DFT results

SevenNet-0 (machine-learned potential) predicts that a neutral Ge vacancy (next to 3 Ge and 1 Si) in SiGe (Imm2) (32-atom cell, Ge-rich) has a defect formation energy of 1.70 eV. r2SCAN+SOC gives the neutral point defect H_i in In5Sn2 (C2/m) (28-atom cell, In-rich) (remark: doubtful: it includes the strain energy of another functional's geometry) a defect formation energy of 0.70 eV. PBEsol predicts that the neutral point defect v_Co (site 2 of 2) in Co3In2O8 (C2/m) (26-atom cell, from the pure elements) has a defect formation energy of 4.69 eV. r2SCAN+D4 gives the neutral point defect v_Sr (site 2 of 2) in Sr4N2BrI (R-3m) (32-atom cell, from the pure elements) (remark: doubtful: it includes the strain energy of another functional's geometry) a defect formation energy of 4.52 eV.